Calculated properties

eta2-AlCu, (1 0 0) surface plane, 6.0 Å thick film by GGA-PBE → average nearest-neighbor distance 2.437 Å, film thickness t from the outermost nuclear positions 4.684 Å, minimum interatomic distance 2.401 Å
CsCl-type RhIn in Pm-3m, (110) surface, 6.8 Å film by GGA-PBEsol → average nearest-neighbor distance 2.712 Å, film thickness t from the outermost nuclear positions 4.776 Å, minimum interatomic distance 2.652 Å
sodium indium sulfide (NaInS₂) in R3̄m, (112̄0) surface plane, 5.7 Å thick film by GGA-PBEsol → average nearest-neighbor distance 2.560 Å, film thickness t from the outermost nuclear positions 4.058 Å, minimum interatomic distance 2.401 Å
rhodium platinum oxide (RhPtO₄) in Cmmm, (0 1 0) surface plane, 6.4 Å thick film by GGA-PBEsol → average nearest-neighbor distance 1.957 Å, film thickness t from the outermost nuclear positions 5.732 Å, minimum interatomic distance 1.917 Å
IrPtSi2, (100) film, about 7 Å thick (on the ordered crystal's own axes), with Co for the outermost Ir by DFT-LDA → average nearest-neighbor distance 2.260 Å, geometric thickness (center to center of the outermost atoms) 5.002 Å, minimum distance d_min from a substitution site to any atom in the rest of the slab 2.164 Å
lithium niobium sulfide (LiNbS₃) in R3̄, (112̄0) surface plane, 9.2 Å thick film by GGA-PBEsol → average nearest-neighbor distance 2.340 Å, film thickness t from the outermost nuclear positions 8.936 Å, minimum interatomic distance 2.231 Å
Sb₂Se₂Te in R3m, two-dimensional crystal, 1 layer thick by PBE+D3(BJ) → average nearest-neighbor distance 2.904 Å, geometric thickness (center to center of the outermost atoms) 6.984 Å, a 4.082 Å
B1 vanadium carbide, (0 0 1) surface plane, 14.6 Å thick film by GGA-PBE → average nearest-neighbor distance 2.025 Å, film thickness t from the outermost nuclear positions 12.58 Å, minimum interatomic distance 1.929 Å
Hg5SSe2Te2 in R3m, (11-20) surface, 6.6 Å film by GGA-PBEsol → average nearest-neighbor distance 2.624 Å, film thickness t from the outermost nuclear positions 5.095 Å, minimum interatomic distance 2.465 Å
WGeSi in Cmcm, (0 0 1) surface plane, 9.2 Å thick film by DFT-LDA → average nearest-neighbor distance 2.530 Å, film thickness t from the outermost nuclear positions 7.361 Å, minimum interatomic distance 2.496 Å
Ge3C in P3m1, (11-20) surface, 9.1 Å film by GGA-PBE → average nearest-neighbor distance 2.116 Å, film thickness t from the outermost nuclear positions 8.661 Å, minimum interatomic distance 1.913 Å
silicon ditelluride in P3̄m1, two-dimensional crystal, layer count 5 by PBE+D3(BJ) → average nearest-neighbor distance 2.713 Å, geometric thickness (center to center of the outermost atoms) 29.29 Å, average spacing between neighboring layers 6.505 Å